{"compound": "La6Rh2IrPt", "space_group": "R3", "method": "r²SCAN", "average Bader volume of La [Å³]": 28.1, "average Bader volume of Rh [Å³]": 32.1, "average Bader volume of Ir [Å³]": 34.3, "average Bader volume of Pt [Å³]": 34.6}
{"compound": "Sc2NiGe2", "space_group": "C2/m", "method": "r²SCAN", "average Bader volume of Sc [Å³]": 11.7, "average Bader volume of Ni [Å³]": 16.0, "average Bader volume of Ge [Å³]": 22.8}
{"compound": "HfZr4N6", "space_group": "Cmcm", "method": "r²SCAN", "average Bader volume of Hf [Å³]": 11.1, "average Bader volume of Zr [Å³]": 11.0, "average Bader volume of N [Å³]": 13.2}
{"compound": "AgGaGeSe4", "space_group": "I-4", "method": "r2SCAN+rVV10", "average Bader volume of Ag [Å³]": 22.7, "average Bader volume of Ga [Å³]": 14.7, "average Bader volume of Ge [Å³]": 15.8, "average Bader volume of Se [Å³]": 31.1}
{"compound": "MgSnSiO5", "space_group": "C2/c", "method": "r²SCAN", "average Bader volume of Mg [Å³]": 5.7, "average Bader volume of Sn [Å³]": 9.5, "average Bader volume of Si [Å³]": 2.8, "average Bader volume of O [Å³]": 14.6}
{"compound": "In5Ga2Sn2", "space_group": "C2/m", "method": "r²SCAN", "average Bader volume of In [Å³]": 26.2, "average Bader volume of Ga [Å³]": 22.0, "average Bader volume of Sn [Å³]": 30.0}
{"compound": "Na2Se·5H2O", "space_group": "Cmcm", "method": "r2SCAN+rVV10", "average Bader volume of Na [Å³]": 8.8, "average Bader volume of O [Å³]": 19.7, "average Bader volume of H [Å³]": 2.4, "average Bader volume of Se [Å³]": 38.5}
{"compound": "Ag4S2F3", "space_group": "C2/c", "method": "r²SCAN", "average Bader volume of Ag [Å³]": 16.9, "average Bader volume of S [Å³]": 19.3, "average Bader volume of F [Å³]": 12.5}
{"compound": "YIr2O6", "space_group": "P-31m", "method": "r²SCAN", "average Bader volume of Y [Å³]": 12.9, "average Bader volume of Ir [Å³]": 11.8, "average Bader volume of O [Å³]": 12.6}
{"compound": "Sr2AlTaO6", "space_group": "P4/mmm", "method": "r²SCAN", "average Bader volume of Sr [Å³]": 15.5, "average Bader volume of Al [Å³]": 3.3, "average Bader volume of Ta [Å³]": 8.6, "average Bader volume of O [Å³]": 12.9}
{"compound": "KLiCu2Te2", "space_group": "C2/m", "method": "r²SCAN", "average Bader volume of K [Å³]": 23.2, "average Bader volume of Li [Å³]": 3.9, "average Bader volume of Cu [Å³]": 14.6, "average Bader volume of Te [Å³]": 45.1}
{"compound": "Ni2(SeO3)F2", "space_group": "Pnma", "method": "r2SCAN+U", "average Bader volume of Ni [Å³]": 9.0, "average Bader volume of Se [Å³]": 13.8, "average Bader volume of O [Å³]": 12.6, "average Bader volume of F [Å³]": 11.8}
{"compound": "Ru2Rh3", "space_group": "C2/m", "method": "r²SCAN", "average Bader volume of Ru [Å³]": 13.5, "average Bader volume of Rh [Å³]": 13.7}
{"compound": "GaF3", "space_group": "Pnma", "method": "r²SCAN", "average Bader volume of Ga [Å³]": 6.4, "average Bader volume of F [Å³]": 13.5}
{"compound": "BaPdAgSb2", "space_group": "P4/nmm", "method": "r2SCAN+rVV10", "average Bader volume of Ba [Å³]": 26.9, "average Bader volume of Pd [Å³]": 22.1, "average Bader volume of Ag [Å³]": 22.5, "average Bader volume of Sb [Å³]": 28.2}
{"compound": "DyVB4", "space_group": "Pbam", "method": "r²SCAN", "average Bader volume of Dy [Å³]": 13.5, "average Bader volume of V [Å³]": 9.1, "average Bader volume of B [Å³]": 9.3}
{"compound": "Ti3Mn2Ag", "space_group": "P4/mmm", "method": "r²SCAN", "average Bader volume of Ti [Å³]": 10.6, "average Bader volume of Mn [Å³]": 16.7, "average Bader volume of Ag [Å³]": 21.5}
{"compound": "BaPt2Si2", "space_group": "C2/c", "method": "r²SCAN", "average Bader volume of Ba [Å³]": 26.5, "average Bader volume of Pt [Å³]": 27.6, "average Bader volume of Si [Å³]": 13.1}
{"compound": "K5H3Br2", "space_group": "C2/m", "method": "r2SCAN+rVV10", "average Bader volume of K [Å³]": 23.2, "average Bader volume of H [Å³]": 22.0, "average Bader volume of Br [Å³]": 46.7}
{"compound": "Ta2W", "space_group": "I4/mmm", "method": "r²SCAN", "average Bader volume of Ta [Å³]": 16.2, "average Bader volume of W [Å³]": 19.2}
{"compound": "ScAgSn", "space_group": "P-62m", "method": "r²SCAN", "average Bader volume of Sc [Å³]": 13.0, "average Bader volume of Ag [Å³]": 22.1, "average Bader volume of Sn [Å³]": 28.8}
{"compound": "BaMgBiSb", "space_group": "I4/mmm", "method": "r2SCAN+rVV10", "average Bader volume of Ba [Å³]": 29.7, "average Bader volume of Mg [Å³]": 7.4, "average Bader volume of Bi [Å³]": 41.0, "average Bader volume of Sb [Å³]": 54.3}
{"compound": "RaNiOsO6", "space_group": "P312", "method": "r2SCAN+U", "average Bader volume of Ra [Å³]": 29.5, "average Bader volume of Ni [Å³]": 8.7, "average Bader volume of Os [Å³]": 9.1, "average Bader volume of O [Å³]": 14.9}
{"compound": "Sr5Ge2", "space_group": "C2/c", "method": "r²SCAN", "average Bader volume of Sr [Å³]": 26.6, "average Bader volume of Ge [Å³]": 58.8}
{"compound": "Cs2BaTa6O3Br15", "space_group": "P-31c", "method": "r2SCAN+rVV10", "average Bader volume of Cs [Å³]": 38.1, "average Bader volume of Ba [Å³]": 27.1, "average Bader volume of Ta [Å³]": 13.9, "average Bader volume of O [Å³]": 14.0, "average Bader volume of Br [Å³]": 33.6}
{"compound": "Ca3Y9Al18CrSiO48", "space_group": "P1", "method": "r2SCAN+U", "average Bader volume of Ca [Å³]": 10.9, "average Bader volume of Y [Å³]": 11.8, "average Bader volume of Al [Å³]": 3.4, "average Bader volume of Cr [Å³]": 6.3, "average Bader volume of Si [Å³]": 2.8, "average Bader volume of O [Å³]": 13.7}
{"compound": "Cs4PdAs2S8", "space_group": "P-1", "method": "r2SCAN+rVV10", "average Bader volume of Cs [Å³]": 37.8, "average Bader volume of Pd [Å³]": 19.9, "average Bader volume of As [Å³]": 14.4, "average Bader volume of S [Å³]": 32.9}
{"compound": "CaLa2Ag2Al7", "space_group": "R-3m", "method": "r²SCAN", "average Bader volume of Ca [Å³]": 14.9, "average Bader volume of La [Å³]": 23.4, "average Bader volume of Ag [Å³]": 26.3, "average Bader volume of Al [Å³]": 19.5}
{"compound": "SrCeP2", "space_group": "R-3m", "method": "r2SCAN+rVV10", "average Bader volume of Sr [Å³]": 19.4, "average Bader volume of Ce [Å³]": 20.0, "average Bader volume of P [Å³]": 33.2}
{"compound": "NaPbBrF2", "space_group": "P4mm", "method": "r²SCAN", "average Bader volume of Na [Å³]": 9.2, "average Bader volume of Pb [Å³]": 22.6, "average Bader volume of Br [Å³]": 41.0, "average Bader volume of F [Å³]": 16.1}
{"compound": "C10H16BrN2O2S4Sb", "space_group": "P-1", "method": "r2SCAN+rVV10", "average Bader volume of Br [Å³]": 39.5}
{"compound": "BaPt5Sn3", "space_group": "Cmcm", "method": "r²SCAN", "average Bader volume of Ba [Å³]": 27.2, "average Bader volume of Pt [Å³]": 22.9, "average Bader volume of Sn [Å³]": 18.0}